DFT results

HfO2:(Gd,Ta) in the polar Pca2₁ phase, on 3.12% and 3.12% of cation sites respectively, σ = 0, one Hf30GdTaO64 SQS supercell, coherent polarization reversal with polar/spacer layer exchange / r2SCAN+rVV10 (remark: not checked against measurements; another path to the same state is lower) / ΔE_sw (switching barrier): 84.9 meV per formula unit